Simulation summary

According to r²SCAN, MnNbP in Pnma, No. 62 has a ρ of 7.34 g/cm^3, a formation energy ΔE_cp relative to the most competing phases of -68 meV per atom, an energy of cohesion of 5.21 eV atom⁻¹ and a density of states at the Fermi energy of 0.51 per eV per atom. According to r2SCAN+rVV10, TaAl2CaS6 in P2/m, No. 10 has a ρ of 3.72 g/cm^3, a formation energy ΔE_cp relative to the most competing phases of 89 meV per atom and an energy of cohesion of 5.08 eV atom⁻¹. At the r2SCAN+rVV10 level, Ni2YLaTe5 in P21/m, No. 11 shows a ρ of 6.84 g/cm^3, a formation energy ΔE_cp relative to the most competing phases of 67 meV per atom, an energy of cohesion of 4.45 eV atom⁻¹ and a density of states at the Fermi energy of 0.37 per eV per atom. At the r²SCAN level, MoZn3O5 in P3, No. 143 shows a ρ of 5.92 g/cm^3, a formation energy ΔE_cp relative to the most competing phases of 61 meV per atom, an energy of cohesion of 4.44 eV atom⁻¹ and a density of states at the Fermi energy of 0.06 per eV per atom. At the r2SCAN+rVV10 level, BiSnCl5 in P63/m shows a ρ of 4.50 g/cm^3, a formation energy ΔE_cp relative to the most competing phases of 258 meV per atom and an energy of cohesion of 2.76 eV atom⁻¹. At the r²SCAN level, Zn2Lu2O5 in C2/m, No. 12 shows a ρ of 7.92 g/cm^3, a formation energy ΔE_cp relative to the most competing phases of 70 meV per atom and an energy of cohesion of 5.67 eV atom⁻¹. At the r²SCAN level, IrSbTe in P213, No. 198 shows a ρ of 10.95 g/cm^3, a formation energy ΔE_cp relative to the most competing phases of -89 meV per atom and an energy of cohesion of 4.45 eV atom⁻¹. When it is measured, the density is 11.2 g/cm³ (pyrite type, 298 K, ordered, X-ray density). According to r²SCAN, YMn3AlGe in P-6m2 has a ρ of 5.52 g/cm^3, a formation energy ΔE_cp relative to the most competing phases of 153 meV per atom, an energy of cohesion of 3.87 eV atom⁻¹ and a density of states at the Fermi energy of 0.52 per eV per atom.